DFT results

We ran r²SCAN+rVV10//rev-vdW-DF2 on CH3CHOH(ads) on Ru(0001) at a preadsorbed 1,5-COD coverage of 1.3 nm⁻² (1.59 nm² cell, cod: 1,5-cyclooctadiene) (remark: the same calculation in rev-vdW-DF2 missed its lab check on clean surfaces; the clean surface's cell may differ in width) and found that its ΔE_ads relative to the clean surface (positive = weaker adsorption) is 0.26 eV.
We ran optB88-vdW//rev-vdW-DF2 on CH3O adsorbed on a (211) rhodium surface already carrying 1.7 acetylacetonate groups per square nanometer (1.78 nm² cell, acac: acetylacetonate) (remark: the same calculation in rev-vdW-DF2 missed its lab check on clean surfaces; the clean surface's cell may differ in width) and found that its ΔE_ads relative to the clean surface (positive = weaker adsorption) is -0.02 eV.
We ran rev-vdW-DF2 on Br-precovered Mo(110) (5.3 Br per nm²) with adsorbed SiH(CH3)3 (simulation cell of 1.12 nm² in the surface plane) (remark: this method missed its lab check on clean surfaces; the layer rearranges into a higher form than its reference, and a lower one may exist; an adsorbed state may be short-lived; it may split as it lands; it binds differently on the clean surface) and found that its ΔE_ads relative to the clean surface (positive = weaker adsorption) is -0.02 eV.